First-principles data

DFT (PBEsol) run on SnTiS4 (space group Imma), [010]–[001] shear strain: +1.8% finished: calculated energy band gap = 0.00 eV
B3LYP run on Tl3AsS3 (space group R3m), [0001]–[11-20] shear strain: +2.25% finished: calculated energy band gap = 1.86 eV
GW (G0W0@PBE) run on CuAu-ordered Ga0.5Al0.5N finished: calculated energy band gap = 4.31 eV
TASK run on chalcopyrite CuInSe2 (space group I-42d) finished: calculated energy band gap = 0.48 eV; vs observed: band gap = 1.02 eV (chalcopyrite)